DFT results

Calculations on a neutral V(Cs) center in Cs2NiCl5 in I4mm (32-atom supercell, referenced to the pure elements) with r²SCAN yield an energy of formation of 5.68 eV.
With PBEsol, we obtain for a neutral V(P) center (next to 1 Nb and 5 Ta) in Ta4NbWP6 in Imm2 (36-atom supercell, referenced to the pure elements) an energy of formation of 4.60 eV.